Simulation summary

La2SnGe2 (P4/mbm), neutral Sn vacancy, 30-atom cell | r2SCAN+D3(BJ)-ATM | electronic density of states near the Fermi level (within about 0.4 eV): 0.422 states/eV per atom
CuCo$_2$Ge$_2$ (P2/c, No. 13) | hybrid DFT (HSE06) | electronic density of states near the Fermi level (within about 0.4 eV): 0.216 states/eV per atom | spin polarization near the Fermi level: 18.12 % | max. atomic spin moment m$_s$: 1.582 μB
Cu$_7$Al$_6$ (R-3m, No. 166) | EAM (force field) | elastic constant C$_{44}$: 16.02 GPa | polycrystalline Poisson's ratio ν (Hill average): 0.381 | longitudinal wave speed c$_L$ in a polycrystal: 5.073 km s⁻¹ | aggregate shear-wave velocity V$_S$: 2.223 km s⁻¹ | Debye temperature from elastic wave velocities: 306.6 K
HgZn$_2$S$_3$ (11-20) (R3m, No. 160), 3.9-Å-thick slab | WC | electron affinity: 3.43 eV